First-principles data

MS2 predicts that Hf3FeRh2 (P4/mmm, no. 123) ((001) biaxial strain, ε = +2.4%) has a total magnetic moment per atom of 0.13 μB/atom.
r2SCAN meta-GGA predicts that Rb2PdNiH6 (P-3m1, no. 164) (in the K2PdNiH6 lattice) has a theoretical minimum direct band gap of 0.260 eV.
DFT (PBEsol) gives Ca2Ni4AgSb3 (P-4m2) (on the lattice of Ca2Pd4AgSb3) (remark: doubtful) a mean density of states in a window of roughly ±0.2 eV centred on EF of 0.646 states/eV per atom.
MACE-MPA-0 (machine-learned potential) predicts that Co3Ni (R-3m, no. 166) ((0001) biaxial strain, ε = +1.5%) has a V/N of 11.2 A^3/atom.